Simulation summary

Os2PtBe in P4mm
functional: time-dependent r2SCAN
position of the main maximum of −Im(1/ε) in TD-DFT: 30.0 eV